First-principles data

r2SCAN meta-GGA predicts that triclinic NaB2F7 (No. 1) has a magnetic moment of 0.0 μB/atom.